Calculated properties

## zinc-blende BP(110), 20.8 Å thick film
PBEsol results
E_vac − E_VBM: 5.47 eV

## trigonal Sb2Cl3I3 (P31m, #157), two-dimensional structure, 1 monolayer
rSCAN results
remark: doubtful
E_vac − E_VBM: 7.23 eV

## rhombohedral Mg2AsI(11-20) (R3m, #160), 6.7 Å thick film
HSE06@PBE results
E_vac − E_VBM: 5.38 eV

## NaLiAl2Se4 (C2221), (100) surface, 9.1 Å film
HSE06@PBE results
E_vac − E_VBM: 5.28 eV

## trigonal SnSSe (P3m1, #156), two-dimensional structure, number of layers: 3
PBE+D3 results
remark: doubtful
E_vac − E_VBM: 6.01 eV

## rhombohedral Cd2SeTe(11-20) (R3m, #160), 8.9 Å thick film
PBE+D3 results
E_vac − E_VBM: 5.45 eV

## rhombohedral ZnMgS2(11-20) (R3m, #160), 3.9 Å thick film
HSE06@PBE results
E_vac − E_VBM: 7.21 eV

## CdI2-type HfSe2, two-dimensional structure, 1 monolayer
PBE+D3(BJ) results
E_vac − E_VBM: 5.47 eV

## Cd5Se4Te (I-4m2), (100) surface, 4.5 Å film
PBE results
E_vac − E_VBM: 5.50 eV

## tetragonal Zn4CdTe5(100) (I-4m2, #119), 4.4 Å thick film
PBEsol results
E_vac − E_VBM: 5.37 eV

## Al3P2As (P3m1), (11-20) surface, 5.9 Å film
LDA results
E_vac − E_VBM: 5.65 eV

## monoclinic Li3Na3Cl4I2(110) (P2/m, #10), 6.9 Å thick film
PBEsol results
E_vac − E_VBM: 6.12 eV

## MgCd3Se2Te2 (P3m1), (11-20) surface, 9.0 Å film
PBEsol results
E_vac − E_VBM: 5.63 eV

## trigonal Zn3SSe2(11-20) (P3m1, #156), 8.0 Å thick film
PBE+D4 results
E_vac − E_VBM: 5.83 eV

## Sn2ZrSe6, two-dimensional structure
r2SCAN results
E_vac − E_VBM: 6.25 eV

## orthorhombic Al3PAs2(010) (Imm2, #44), 12.0 Å thick film
LAK results
E_vac − E_VBM: 5.79 eV

## monoclinic SnGeSeTe (Pm, #6), two-dimensional structure, number of layers: 3
HSE06@PBE results
remark: doubtful
E_vac − E_VBM: 3.94 eV

## Zn2SSe (P3m1), (11-20) surface, 3.9 Å film
LDA results
E_vac − E_VBM: 6.46 eV

## monoclinic MoWSe2Te2 (Pm, #6), two-dimensional structure, number of layers: 3
rev-vdW-DF2 results
remark: doubtful
E_vac − E_VBM: 5.11 eV

## cubic AlN(110) (F-43m, #216), 15.5 Å thick film
PBE0@PBE results
E_vac − E_VBM: 6.97 eV
expt.: AlN (P63mc): ionisation energy 9.5 eV (air-exposed epitaxial film, unchanged after sputter and anneal, synchrotron ARUPS)

## tetragonal AlLaO3(100) (I4/mcm, #140), 5.4 Å thick film
PBE results
E_vac − E_VBM: 5.64 eV

## rhombohedral AlIn4P3As2(11-20) (R3m, #160), 6.2 Å thick film
PBE results
E_vac − E_VBM: 5.12 eV

## Ga2TeSe (R3m), sheet, 2 layers
HSE06@PBE results
remark: doubtful
E_vac − E_VBM: 5.21 eV

## AlAs, (110) slab, about 12 Å thick, with antimony in place of the outermost arsenic
PBE0@PBE results
E_vac − E_VBM: 5.45 eV